DFT results

GFN1-xTB (tight binding) run on ordered Si₀.₅Ge₀.₅ (C2/m), biaxial ε∥ = -0.75%, (100) plane finished: cell volume per atom = 22.9 Å3/atom